At the r2SCAN meta-GGA level, AgH$_{3}$C$_{5}$O$_{3}$S [#2] (at 300 K) shows a lattice thermal conductivity of 0.91 W/(m K), an isotopically pure lattice thermal conductivity of 0.92 W/(m K), a lattice thermal conductivity in 100 nm grains of 0.77 W/(m K), a lattice thermal diffusivity of 0.52 mm²/s and a heat capacity weighted anharmonic linewidth percent of frequency of 4.1.
According to r2SCAN meta-GGA, B3 Ca4 Dy1 O10 [#8] (at 300 K) has a lattice thermal conductivity of 1.7 W/(m K), an isotopically pure lattice thermal conductivity of 1.8 W/(m K), a lattice thermal conductivity in 100 nm grains of 1.6 W/(m K), a lattice thermal diffusivity of 0.75 mm²/s and a heat capacity weighted anharmonic linewidth percent of frequency of 4.5.
At the r2SCAN+rVV10 level, talc (Mg$_{3}$Si$_{4}$O$_{10}$(OH)$_{2}$) [#2] (at 300 K) shows a lattice thermal conductivity of 17 W/(m K), an isotopically pure lattice thermal conductivity of 17 W/(m K), a lattice thermal diffusivity of 7.0 mm²/s and a heat capacity weighted anharmonic linewidth percent of frequency of 0.90. Experiment gives it a thermal conductivity of 5.19 W/(m K) (talc, 298 K, natural).
According to r2SCAN meta-GGA, Ba1 Ga1 H1 Sn1 [#156] (at 600 K) has a lattice thermal conductivity of 3.0 W/(m K), a lattice thermal conductivity in 100 nm grains of 2.5 W/(m K), a lattice thermal diffusivity of 1.9 mm²/s and a heat capacity weighted anharmonic linewidth percent of frequency of 4.1.
According to r2SCAN meta-GGA, CaHf4(PO4)6 [R-3] (at 300 K) has a lattice thermal conductivity (c) of 1.2 W/(m K).
At the r2SCAN meta-GGA level, Cs2 O6 Pt1 Te1 [#164] (at 300 K) shows a lattice thermal conductivity (a) of 0.65 W/(m K), a lattice thermal conductivity (b) of 0.65 W/(m K) and a lattice thermal conductivity (c) of 28 W/(m K).
According to r2SCAN+rVV10, Cu2(OH)3Cl [P21/m] (at 300 K) has a lattice thermal conductivity (a) of 4.4 W/(m K), a lattice thermal conductivity (b) of 8.4 W/(m K) and a lattice thermal conductivity (c) of 2.0 W/(m K).
According to r2SCAN+U, Co4B6O13 [I-43m] (at 600 K) has a lattice thermal conductivity of 16 W/(m K), a lattice thermal conductivity in 100 nm grains of 8.4 W/(m K), a lattice thermal diffusivity of 4.3 mm²/s, a four phonon percent of heat carrying phonons scattering of 7 and a tunnelling percent of conductivity of 6.
At the r2SCAN+rVV10 level, sulfur(VI) oxide [#14] (at 300 K) shows a lattice thermal conductivity of 2.8 W/(m K), an isotopically pure lattice thermal conductivity of 2.8 W/(m K), a lattice thermal conductivity in 100 nm grains of 2.6 W/(m K), a lattice thermal diffusivity of 1.4 mm²/s and a heat capacity weighted anharmonic linewidth percent of frequency of 2.0.
At the r2SCAN meta-GGA level, magnesium carbodiimide [#194] (at 300 K) shows a lattice thermal conductivity of 27 W/(m K), an isotopically pure lattice thermal conductivity of 28 W/(m K), a lattice thermal conductivity in 100 nm grains of 20 W/(m K), a lattice thermal diffusivity of 11 mm²/s and a heat capacity weighted anharmonic linewidth percent of frequency of 1.1.
At the r2SCAN meta-GGA level, ZnSeO4·H2O [C2/c] (at 300 K) shows a lattice thermal conductivity of 2.8 W/(m K), an isotopically pure lattice thermal conductivity of 2.8 W/(m K), a lattice thermal conductivity in 100 nm grains of 2.3 W/(m K), a lattice thermal diffusivity of 1.2 mm²/s and a heat capacity weighted anharmonic linewidth percent of frequency of 3.3.
According to r2SCAN+U, dimanganese trisulfate [#148] (at 300 K) has a lattice thermal conductivity of 2.2 W/(m K), an isotopically pure lattice thermal conductivity of 2.2 W/(m K), a lattice thermal conductivity in 100 nm grains of 1.7 W/(m K), a lattice thermal diffusivity of 1.1 mm²/s and a heat capacity weighted anharmonic linewidth percent of frequency of 1.9.